amorphous MoO3 with 4.1 OH per nm² (a model of molybdenum's native oxide) versus amorphous HfO2 with 6.7 OH per nm², initial uptake of tetrakis(dimethylamido)hafnium after the inhibitor trimethoxy(propyl)silane (100 Pa; a layer with a one-molecule gap in each cell wherever it stays), precursor at 10 Pa / transition-state theory on r2SCAN+rVV10 (no better than guessing on published processes) (remark: this method missed its lab check on sticking probabilities; first steps on ideal surfaces, not a film's selectivity; one patch of a glass that a learned potential made; the limits are for a further step that takes 1 s or no time; this approach missed its lab check on selectivity; uptake on oxidised Mo is rough) / lower bound on log₁₀(r_Mo,ox/r_HfO2) for oxidized Mo at 150 °C: 4.1 / upper bound of the log10 uptake-rate ratio of oxidised Mo to HfO2 at 150 °C: 11.6